| crystal | symmetry | case | method | remark | result |
|---|---|---|---|---|---|
| diamond cubic Si | Fd-3m | Bi on Si's site, charge 0, spin 1/2, about Td symmetry, nucleus: Si with 4 Si at 2.36 Å, 4.48 Å from the atom with the most spin, mean of 6 alike | r2SCAN on HSE06 geometries | the cell is far too small for this state | site spin magnetisation (Voronoi-cell integration) 0.003 electrons |
| m-hafnium oxide | - | Ta–Lu defect pair (TaHf–LuHf), charge +1, spin 1/2, about C1 symmetry, nucleus: Lu with 7 O at 2.15 to 2.33 Å, part of the defect, 2.33 Å from the atom with the most spin | DD-PBE0 on HSE06 geometries | - | site spin magnetisation (Voronoi-cell integration) -0.003 electrons |
| 4H-silicon carbide | P6₃mc, hexagonal | Cl–C defect pair (ClC–CSi), 4H polytype, charge +2, spin 1/2, on the hexagonal site of Si and the quasi-cubic site of C, about Cs symmetry, nucleus: Si with 4 C at 1.90 to 1.98 Å, 3.2 Å from the atom with the most spin | r2SCAN on HSE06 geometries | - | site spin magnetisation (Voronoi-cell integration) 0.043 electrons |
| β-silicon nitride | P6₃/m, hexagonal | Si–C defect pair (SiN–CN), charge +1, spin 1/2, on the N site with 3 Si at a mean 1.73 Å and the N site with 3 Si at a mean 1.73 Å, about C1 symmetry, nucleus: Si with 3 N at 1.71 to 1.72 Å and 1 Si at 2.21 Å, 2.21 Å from the atom with the most spin | DD-PBE0 on HSE06 geometries | this charge is never the stable one | site spin magnetisation (Voronoi-cell integration) 0.031 electrons |
| cassiterite (tin dioxide) | - | Co atom occupying a Sn lattice site (CoSn), charge 0, spin 1/2, about D2h symmetry, nucleus: Sn with 6 O at 2.05 to 2.08 Å, 3.15 Å from the atom with the most spin, mean of 2 alike | PBEsol on HSE06 geometries | - | site spin magnetisation (Voronoi-cell integration) -0.001 electrons |
| gallium arsenide | - | Ga–Ga defect pair (GaAs–GaAs), charge +1, spin 1/2, about Cs symmetry, nucleus: Ga with 4 Ga at 2.56 to 2.91 Å, part of the defect and with the most spin | HSE06 | the ground state is unsure | site spin magnetisation (Voronoi-cell integration) 0.241 electrons; atomic s spin population ρs (PAW sphere) -0.007 electrons; integrated p spin density inside the atomic PAW sphere 0.204 electrons; d contribution to the site's PAW-sphere spin magnetisation 0.010 electrons |
| zinc-blende SiGe | F-43m | Sn on Ge's site next to a vacancy of Si, an ordered alloy, charge +1, spin 1/2, about Cs symmetry, nucleus: Si with 4 Ge at 2.39 to 2.40 Å, 2.4 Å from the atom with the most spin, mean of 2 alike | PBEsol on HSE06 geometries | sensitive to the k-mesh | site spin magnetisation (Voronoi-cell integration) 0.033 electrons |
| HZO | Pc, monoclinic | W–F defect pair (WHf–FO), polar orthorhombic phase, Hf and Zr in alternate (001) planes, charge 0, spin 3/2, on the O site with 2 Hf and 1 Zr at a mean 2.11 Å, about C1 symmetry, nucleus: W with 5 O at 2.04 to 2.16 Å and 1 F at 2.20 Å, part of the defect and with the most spin | DD-PBE0 on HSE06 geometries | - | site spin magnetisation (Voronoi-cell integration) 2.175 electrons |